Calculated properties

When Ti₂NbCo₆Ga₃ (Immm, #71) is calculated with DFT-PBEsol, the enthalpy of formation is -0.49 eV atom⁻¹.
When Y3CoNi2 (P4/mmm) is calculated with DFT-r2SCAN, the enthalpy of formation is -0.27 eV atom⁻¹.
We ran MACE-MPA-0 (machine-learned potential) on ordered PbS₀.₂Se₀.₄Te₀.₄ (I4mm, #107) and found that its enthalpy of formation is -0.48 eV atom⁻¹.
We ran r2SCAN+SOC on SrYPtGa (Amm2) and found that its enthalpy of formation is -0.80 eV atom⁻¹.
We ran PET-OMAD-S (machine-learned potential) on In₂BiAs (I-42d, #122) and found that its enthalpy of formation is -0.06 eV atom⁻¹.
We ran DFT-r2SCAN on ordered YAgTe₁.₅Se₀.₅ (Cm, #8) and found that its enthalpy of formation is -1.18 eV atom⁻¹.
We ran DFT-r2SCAN on In4GaAs4Sb (R3m) and found that its enthalpy of formation is -0.36 eV atom⁻¹.
We ran GAM on Y₃Zn₂In (P4/mmm, #123) and found that its enthalpy of formation is -0.32 eV atom⁻¹.
We ran DFT (LDA) on ScTi₃Sb₂P₂ (P3m1, #156) (remark: doubtful: it includes the strain energy of another functional's geometry) and found that its enthalpy of formation is -1.06 eV atom⁻¹.
When Rb2AgF3 (Immm) is calculated with DFT-r2SCAN, the enthalpy of formation is -2.27 eV atom⁻¹.
We ran MS1 on TiN₂O₆F₂ (P-3, #147) (remark: doubtful: it includes the strain energy of another functional's geometry) and found that its enthalpy of formation is -0.76 eV atom⁻¹.
When ordered Mo₀.₇₅W₀.₂₅N (P-6m2, #187) is calculated with PET-OMat-S (machine-learned potential), the enthalpy of formation is -0.36 eV atom⁻¹.
We ran MACE-MPA-0 (machine-learned potential) on NbZr3Ga2 (Fmm2) and found that its enthalpy of formation is -0.41 eV atom⁻¹.
When Co₂AlGe (P4/mmm, #123) is calculated with SevenNet-0 (machine-learned potential), the enthalpy of formation is -0.41 eV atom⁻¹.
When ordered In₀.₂Ga₀.₈P₀.₂As₀.₈ (R3m, #160) is calculated with DFT-PBEsol, the enthalpy of formation is -0.28 eV atom⁻¹.
We ran r2SCAN+D3(BJ) on ordered YNaSTe₀.₅Se₀.₅ (Amm2, #38) and found that its enthalpy of formation is -1.93 eV atom⁻¹.
When ScGaO₃ (Pcca, #54) is calculated with MACE-MPA-0+D3(BJ) (machine-learned potential), the enthalpy of formation is -2.85 eV atom⁻¹.
When Cs₂RuClBr₅ (I4mm, #107) is calculated with OFR2, the enthalpy of formation is -1.31 eV atom⁻¹.
We ran DFT-PBEsol on Ti₄MoPd (P4/mmm, #123) and found that its enthalpy of formation is -0.26 eV atom⁻¹.
When TiCrRu₄Ir₂ (Cmmm, #65) is calculated with DFT-r2SCAN, the enthalpy of formation is -0.20 eV atom⁻¹.
We ran DFT-r2SCAN on Fr₂YInI₆ (Fm-3m, #225) and found that its enthalpy of formation is -1.62 eV atom⁻¹.
We ran DFT-PBEsol on Ba3ZnO (Pm-3m) and found that its enthalpy of formation is -1.05 eV atom⁻¹.
We ran DFT-r2SCAN on Eu2Rh4AsP3 (Amm2) and found that its enthalpy of formation is -1.05 eV atom⁻¹.
When TiPtNi₂ (Cmcm, #63) is calculated with DFT (LDA) (remark: doubtful: it includes the strain energy of another functional's geometry), the enthalpy of formation is -0.68 eV atom⁻¹.